Task: estimate the PBEsol+DMFT result for Ir4Mn in C2/m, #12 (at 8 GPa).
Answer: largest lasting moment of a d shell in the paramagnet 1.960 μB, largest instantaneous moment of a d shell 2.721 μB and mass enhancement of the quasiparticles 2.450

Task: estimate the PBEsol+DMFT result for Fe2Co2Ni5Au3 in Cm, #8.
Answer: largest lasting moment of a d shell in the paramagnet 2.567 μB and largest instantaneous moment of a d shell 2.775 μB

Q: What does PBEsol+DMFT give for Fe2TeSeS2 in Pm, #6 (+3% biaxial strain parallel to (100))?
A: The largest lasting moment of a d shell in the paramagnet is 0.319 μB and the largest instantaneous moment of a d shell is 1.687 μB.

Q: What does PBEsol+DMFT give for Sr3RuO6 in C2/m (-0.5% uniaxial strain along [100])?
A: The largest lasting moment of a d shell in the paramagnet is 1.448 μB and the largest instantaneous moment of a d shell is 2.106 μB.

Q: What does PBEsol+DMFT give for ordered NiTe0.5Se1.5 in R-3m, #166?
A: The largest lasting moment of a d shell in the paramagnet is 0.099 μB, the largest instantaneous moment of a d shell is 1.083 μB and the mass enhancement of the quasiparticles is 1.119.

Task: estimate the PBEsol+DMFT result for Ca2MnS3 in C2/m, #12 (at 2 GPa).
Answer: largest lasting moment of a d shell in the paramagnet 4.779 μB and largest instantaneous moment of a d shell 4.801 μB

Task: estimate the PBEsol+DMFT result for Mg2MnWO6 in P2_1/c, #14.
Answer: largest lasting moment of a d shell in the paramagnet 4.727 μB and largest instantaneous moment of a d shell 4.757 μB

Task: estimate the PBEsol+DMFT result for Mn7Pt in P4/mmm, #123 (remark: not the ground state).
Answer: largest lasting moment of a d shell in the paramagnet 2.004 μB, largest instantaneous moment of a d shell 2.741 μB and mass enhancement of the quasiparticles 2.822

Task: estimate the PBEsol+DMFT result for InSnCrCl6 in P3, #143 (+1.5% shear, axes [1-100] and [11-20]).
Answer: largest lasting moment of a d shell in the paramagnet 3.035 μB and largest instantaneous moment of a d shell 3.193 μB

Task: estimate the PBEsol+DMFT result for InCoI3 in C2/m, #12 (in the InMnI3 lattice).
Answer: largest lasting moment of a d shell in the paramagnet 2.900 μB and largest instantaneous moment of a d shell 2.921 μB

Task: estimate the PBEsol+DMFT result for Mn2NiAl3 in P4/mmm, #123.
Answer: largest lasting moment of a d shell in the paramagnet 2.491 μB and largest instantaneous moment of a d shell 2.922 μB

Task: estimate the PBEsol+DMFT result for Pd5Al in Pmmn.
Answer: largest lasting moment of a d shell in the paramagnet 0.051 μB, largest instantaneous moment of a d shell 0.693 μB and mass enhancement of the quasiparticles 1.085

Q: What does PBEsol+DMFT give for Sr2ScFe3O9 in P-3m1, #164 (in the Sr2LaFe3O9 lattice)?
A: The largest lasting moment of a d shell in the paramagnet is 4.099 μB and the largest instantaneous moment of a d shell is 4.208 μB.

Task: estimate the PBEsol+DMFT result for karelianite (V2O3).
Answer: largest lasting moment of a d shell in the paramagnet 1.627 μB, largest instantaneous moment of a d shell 2.062 μB and mass enhancement of the quasiparticles 4.894

Task: estimate the PBEsol+DMFT result for RuPtP in F-43m, #216 (+0.5% biaxial strain parallel to (110)).
Answer: largest lasting moment of a d shell in the paramagnet 0.037 μB, largest instantaneous moment of a d shell 1.462 μB and mass enhancement of the quasiparticles 1.110

Q: What does PBEsol+DMFT give for Tl2MnSnTe4 in I-42m, #121 (+2% biaxial strain in (001), no Poisson relaxation)?
A: The largest lasting moment of a d shell in the paramagnet is 4.805 μB and the largest instantaneous moment of a d shell is 4.826 μB.

Task: estimate the PBEsol+DMFT result for Sr2Cr3O3S2 in Pbam.
Answer: largest lasting moment of a d shell in the paramagnet 3.831 μB and largest instantaneous moment of a d shell 3.903 μB

Q: What does PBEsol+DMFT give for WTi2IrO8 in Cmm2, #35 (uniaxial strain ∥ [001]: +0.75%)?
A: The largest lasting moment of a d shell in the paramagnet is 0.068 μB, the largest instantaneous moment of a d shell is 1.175 μB and the mass enhancement of the quasiparticles is 1.019.

Q: What does PBEsol+DMFT give for V3CP in Cmcm (+1% biaxial strain in the (001) plane)?
A: The largest lasting moment of a d shell in the paramagnet is 0.152 μB, the largest instantaneous moment of a d shell is 1.824 μB and the mass enhancement of the quasiparticles is 1.240.

Q: What does PBEsol+DMFT give for Nb2MnIn in P4/mmm?
A: The largest lasting moment of a d shell in the paramagnet is 0.285 μB, the largest instantaneous moment of a d shell is 1.885 μB and the mass enhancement of the quasiparticles is 1.234.

Task: estimate the PBEsol+DMFT result for Ti3VS3Se5 in P3m1, #156 (uniaxial strain ∥ [1-100]: -1.5%).
Answer: largest lasting moment of a d shell in the paramagnet 0.628 μB, largest instantaneous moment of a d shell 1.858 μB and mass enhancement of the quasiparticles 1.523

Q: What does PBEsol+DMFT give for CdPd5Zn2 in P4_2/mmc, #131?
A: The largest lasting moment of a d shell in the paramagnet is 0.015 μB, the largest instantaneous moment of a d shell is 0.542 μB and the mass enhancement of the quasiparticles is 1.005.

Q: What does PBEsol+DMFT give for CrHf2Pd in Fm-3m?
A: The largest lasting moment of a d shell in the paramagnet is 0.672 μB, the largest instantaneous moment of a d shell is 2.055 μB and the mass enhancement of the quasiparticles is 1.431.

Q: What does PBEsol+DMFT give for Mn3Cd11 in C2/m, #12?
A: The largest lasting moment of a d shell in the paramagnet is 3.420 μB and the largest instantaneous moment of a d shell is 3.535 μB.